First-principles data

Q: What does LC-ωPBE-D3(BJ)/SMD//B3LYP-D4 give for the aqueous cleavage of the B-O bond of [B(OH)2F-OSiH3]⁻ (a cluster model of borosilicate glass) by water (3 further explicit waters, in pure water, dissociative path) (remark: this method missed its lab check)?
A: The overall free-energy barrier ΔG‡ (25 °C, largest climb from the reactants or any earlier minimum) is 72.1 kJ/mol and the log10 of the pseudo-first-order Eyring rate constant per bond in s⁻¹ at 25 °C in pure water is 0.2.

Q: What does r²SCAN-D4/SMD//B3LYP-D4 give for the aqueous cleavage of the Ge-Si bond of GeH-Si at a corner of a ten-atom cage cut from silicon and capped with H, as on a (111) face, with Si elsewhere (a cluster model of SiGe) by F⁻ (3 further explicit waters, etchant at 1 mol/L, direct path with no adduct) (remark: this method missed its lab check; ωB97M-V's barriers for Ge and SiGe are far above those from measured etch rates)?
A: The overall free-energy barrier ΔG‡ (25 °C, largest climb from the reactants or any earlier minimum) is 171.1 kJ/mol and the common logarithm of the transition-state theory (TST) rate per bond per second in 1 molar etchant at 25 °C is -17.2.

Q: What does DLPNO-CCSD(T)/CBS//B3LYP-D4 plus ωB97M-V/SMD solvation give for the NH3-induced splitting of the Si–N bond in a water-solvated silicon nitride cluster (Si(NH2)2F-NHSiH3) (3 further explicit waters, etchant at 1 mol/L, associative path) (remark: this method missed its lab check; probably overstates the barrier, as another protonated group would leave first; ωB97M-V's Si-N barriers are far below those from measured etch rates)?
A: The overall free-energy barrier ΔG‡ (25 °C, largest climb from the reactants or any earlier minimum) is 94.7 kJ/mol and the common logarithm of the transition-state theory (TST) rate per bond per second in 1 molar etchant at 25 °C is -3.8.

Task: estimate the PBE0-D3(BJ)/SMD//B3LYP-D4 result for HF-promoted aqueous hydrolysis of the Si–H bond in a Si(SiH3)3-H cluster representing silicon (3 further explicit waters, etchant at 1 mol/L, an alternative to the lowest path found, direct path with no adduct) (remark: this method missed its lab check).
Answer: overall free-energy barrier ΔG‡ (25 °C, largest climb from the reactants or any earlier minimum) 147.4 kJ/mol

Task: estimate the PBE0-D3(BJ)/SMD//B3LYP-D4 result for the wet-etch reaction in which HF in water breaks the Si-Si bond of silicon modeled as a Si(SiH3)F2-SiH3 cluster (4 further explicit waters, etchant at 1 mol/L, associative path) (remark: this method missed its lab check).
Answer: overall free-energy barrier ΔG‡ (25 °C, largest climb from the reactants or any earlier minimum) 74.4 kJ/mol and common logarithm of the transition-state theory (TST) rate per bond per second in 1 molar etchant at 25 °C -0.2

Q: What does r²SCAN-D4/SMD//B3LYP-D4 give for the aqueous cleavage of the Si-F bond of Si(OSiH3)3-F (a cluster model of fluorinated SiO2) by water (helped by F⁻) (3 further explicit waters, etchant at 1 mol/L, associative path) (remark: this method missed its lab check)?
A: The Gibbs free energy of activation ΔG‡ at 25 °C for the greatest climb from the reactants or any previously reached minimum (whether or not on the path) is 52.2 kJ/mol and the common logarithm of the transition-state theory (TST) rate per bond per second in 1 molar etchant at 25 °C is 3.7.

Task: estimate the ωB97M-V/SMD//B3LYP-D4 result for the aqueous cleavage of the Ge-Si bond of Ge(OSiH3)3-SiH3 (a cluster model of SiGe under its native oxide) by water (3 further explicit waters, in pure water, an alternative to the lowest path found, associative path) (remark: this method missed its lab check; ωB97M-V's barriers for Ge and SiGe are far above those from measured etch rates).
Answer: overall free-energy barrier ΔG‡ (25 °C, largest climb from the reactants or any earlier minimum) 188.4 kJ/mol

Task: estimate the r²SCAN-D4/SMD//B3LYP-D4 result for the aqueous cleavage of the Si-Si bond of SiH3-SiH3 (a cluster model of silicon) by OH⁻ with N(CH3)4⁺ (3 further explicit waters, etchant at 1 mol/L, its parts already together, associative path) (remark: this method missed its lab check).
Answer: overall free-energy barrier ΔG‡ (25 °C, largest climb from the reactants or any earlier minimum) 43.3 kJ/mol and per-bond log10 TST rate (rate in s⁻¹) for 1 M preassociated etchant at T = 25 °C 5.2

Q: What does LC-ωPBE-D3(BJ)/SMD//B3LYP-D4 give for the aqueous wet-etch step in which two HF together break the Ga-O bond of the Ga2O3 model Ga(OH)2(H2O)-OGa(OH)2(H2O) (3 further explicit waters, etchant at 1 mol/L, its parts already together, a path on which the metal first binds the new group) (remark: this method missed its lab check; the metal has fewer neighbors than in many solids, so may react far more easily than its film; the metal may hold too few waters; ωB97M-V's barriers on metals are below measured ones; forms with a further bridge, which can be much lower, were left out)?
A: The overall free-energy barrier ΔG‡ (25 °C, largest climb from the reactants or any earlier minimum) is 47.8 kJ/mol and the per-bond log10 TST rate (rate in s⁻¹) for 1 M preassociated etchant at T = 25 °C is 4.4.

Task: estimate the ωB97M-V/C-PCM//B3LYP-D4 result for the neutral hydrolysis of the Si–H bond of SiGe in aqueous media (cluster model: Si(GeH3)(OH)2–H) (3 further explicit waters, in pure water, an alternative to the lowest path found, associative path) (remark: this method missed its lab check).
Answer: overall free-energy barrier ΔG‡ (25 °C, largest climb from the reactants or any earlier minimum) 110.1 kJ/mol

Task: estimate the ωB97M-V/SMD//B3LYP-D4 result for the aqueous oxidation of the Si-P bond of SiH2(OH)-PH2 (a cluster model of phosphorus-doped silicon) by H2O2 (3 further explicit waters, etchant at 1 mol/L, multistep oxidation) (remark: this method missed its lab check; leaves out a competing branch in which the oxidant splits).
Answer: overall free-energy barrier ΔG‡ (25 °C, largest climb from the reactants or any earlier minimum) 106.1 kJ/mol, common logarithm of the transition-state theory (TST) rate per bond per second in 1 molar etchant at 25 °C -5.8 and log10 of the dilute-limit bimolecular TST rate constant per bond in M⁻¹ s⁻¹ at 25 °C -5.8

Task: estimate the ωB97M-V/SMD//B3LYP-D4 result for the aqueous cleavage of the Ge-H bond of GeH(GeH3)2-H (a cluster model of germanium) by HCl (3 further explicit waters, etchant at 1 mol/L, its parts already together, direct path with no adduct) (remark: this method missed its lab check; ωB97M-V's barriers for Ge and SiGe are far above those from measured etch rates).
Answer: overall free-energy barrier ΔG‡ (25 °C, largest climb from the reactants or any earlier minimum) 115.9 kJ/mol and per-bond log10 TST rate (rate in s⁻¹) for 1 M preassociated etchant at T = 25 °C -7.5